Simulation summary

Formula	Space group	System	Functional	Remark	Result
InPd$_{2}$Ni$_{2}$Au$_{2}$Ge	P3m1	at 3 GPa	DFT (PBEsol)	doubtful	D(E) averaged from about 0.4 eV below to about 0.4 eV above E$_{F}$ 0.765 states/eV per atom
MoNbCN	P3m1	P3m1 order with 62% unlike pairs	DFT (r2SCAN)	-	D(E) averaged from about 0.4 eV below to about 0.4 eV above E$_{F}$ 0.318 states/eV per atom
WMo2VTeO7	Cm	-	r²SCAN+rVV10	-	D(E) averaged from about 0.4 eV below to about 0.4 eV above E$_{F}$ 0.152 states/eV per atom
Nb2TaGeO8	Pmm2	-	AM05	-	D(E) averaged from about 0.4 eV below to about 0.4 eV above E$_{F}$ 0.356 states/eV per atom
Li$_{13}$Ge$_{5}$ (lithium germanide)	P-3m1	on the lattice of Li13Sn5	DFT (r2SCAN)	-	D(E) averaged from about 0.4 eV below to about 0.4 eV above E$_{F}$ 0.180 states/eV per atom
intermetallic Ag$_{3}$Cu$_{3}$Sn$_{2}$	Pm	-0.8% uniaxial strain along [001]	PBEsol+D3	-	D(E) averaged from about 0.4 eV below to about 0.4 eV above E$_{F}$ 0.262 states/eV per atom
TiPt$_{6}$Si$_{6}$ (titanium platinum silicide)	P6/mmm	at 10 GPa	SCAN	doubtful	D(E) averaged from about 0.4 eV below to about 0.4 eV above E$_{F}$ 0.461 states/eV per atom
HfTiN$_{2}$ (hafnium titanium nitride)	C2/m	C2/m order	DFT (LDA)	-	D(E) averaged from about 0.4 eV below to about 0.4 eV above E$_{F}$ 0.390 states/eV per atom
NbSi2C3	P3m1	-3.6% biaxial strain in the (11-20) plane, other dimensions held	DFT (PBE)	-	D(E) averaged from about 0.4 eV below to about 0.4 eV above E$_{F}$ 0.284 states/eV per atom; elastic strain energy 50.08 meV atom⁻¹; avg. in-plane stress (+ = tension) -20.35 GPa
Cr$_{2}$Hg$_{4}$As$_{3}$I$_{3}$	Pm	spins alternating (010) planes	DFT (PBEsol)	-	D(E) averaged from about 0.4 eV below to about 0.4 eV above E$_{F}$ 0.334 states/eV per atom; degree of spin polarisation around E$_{F}$ 1.49 %; maximum local spin moment 3.779 Bohr magnetons; total energy with respect to the ferromagnetically initialized calculation 106.6 meV per Cr atom
intermetallic Fe$_{3}$CoPt$_{3}$Ni$_{5}$	Pmm2	+3% biaxial strain in the (001) plane	DFT (PBE)	-	D(E) averaged from about 0.4 eV below to about 0.4 eV above E$_{F}$ 0.837 states/eV per atom; degree of spin polarisation around E$_{F}$ -56.53 %; maximum local spin moment 3.072 Bohr magnetons
VW$_{3}$S$_{7}$Se	P3m1	-1.2% biaxial strain in the (0001) plane	PBE+D3(BJ)	-	D(E) averaged from about 0.4 eV below to about 0.4 eV above E$_{F}$ 0.189 states/eV per atom; degree of spin polarisation around E$_{F}$ -18.33 %; maximum local spin moment 0.621 Bohr magnetons; elastic strain energy 4.684 meV atom⁻¹; avg. in-plane stress (+ = tension) -3.484 GPa
Zr$_{4}$O$_{7}$Te	Pmm2	+2.4% uniaxial strain along [010]	DFT (PBEsol)	-	D(E) averaged from about 0.4 eV below to about 0.4 eV above E$_{F}$ 0.069 states/eV per atom; elastic strain energy 4.110 meV atom⁻¹; stress along the uniaxial loading direction (positive for tension) 3.123 GPa
one-dimensional long-period superstructure Cu$_{3}$Pd	P4/mmm	+5.4% shear strain between [001] and [100]	DFT (PBEsol)	-	D(E) averaged from about 0.4 eV below to about 0.4 eV above E$_{F}$ 0.307 states/eV per atom; elastic strain energy 10.71 meV atom⁻¹; shear stress component 5.196 GPa
H$_{3}$Cu$_{2}$O$_{3}$Br	R-3m	on the lattice of H3Cu2O3Cl	rSCAN	-	D(E) averaged from about 0.4 eV below to about 0.4 eV above E$_{F}$ 0.422 states/eV per atom
PbSi$_{3}$C$_{2}$Ge$_{2}$	Pm	-	DFT (PBEsol)	-	D(E) averaged from about 0.4 eV below to about 0.4 eV above E$_{F}$ 0.207 states/eV per atom